DFT results

We ran r2SCAN on CoSnS (P2₁/c) and found that its distance to the convex hull is 4 meV per atom, its cohesive energy (E_coh) is 4.00 eV atom⁻¹, its calculated density is 7.03 g/cm^3 and its formation enthalpy with spin-orbit coupling is -0.351 eV atom⁻¹.

We ran r2SCAN+rVV10 on Cs₂SnTe₃ (P1̄) and found that its distance to the convex hull is 5 meV per atom, its cohesive energy (E_coh) is 2.97 eV atom⁻¹, its calculated density is 4.55 g/cm^3 and its formation enthalpy with spin-orbit coupling is -0.876 eV atom⁻¹.